Simulation summary

crystal & symmetry & system & theory & remark & result \\
\hline
monoclinic In2Ga3As2Sb3 & Cm & - & PET-OMat-S (machine-learned potential) & without LO-TO splitting & highest zone-center phonon frequency 226 cm⁻¹ \\
orthorhombic CaPbSn2O6 & Amm2 & at 8 GPa & HSE06@PBE & - & theoretical smallest direct gap 4.330 eV \\
tetragonal CaMnBi2 & P4/nmm & -3% biaxial strain in the (110) plane, other dimensions held & DFT-PBEsol & - & net magnetic moment 0.00 μB per atom \\
gallium monotelluride & - & 2D form, -0.75% biaxial strain in its plane & PBE+D3(BJ) & - & ionization potential 5.34 eV \\